Calculated properties

Nb2Ru3Sn2 [R3m]
functional: B3LYP+SOC
calculated energy gap: 1.10 eV

RbAu3Te2 [P-3m1]
functional: HSE06 hybrid DFT
calculated energy gap: 2.27 eV

NaZn2AlS4 [I-42m]
functional: DSH
calculated energy gap: 4.47 eV

copper germanium telluride (Cu2GeTe3) [Imm2], +2% biaxial strain in the (010) plane
functional: r2SCAN-L
calculated energy gap: 0.00 eV